DFT results

compound  symmetry  system  method  S binding energy (one added atom) [eV]  lattice volume expansion due to a single sulfur interstitial [Å³]  Δμ_tot of the cell upon incorporation of a single S atom [μB]
Zr2TiN  Immm  interstitial S  r²SCAN  2.31  13.5  0.00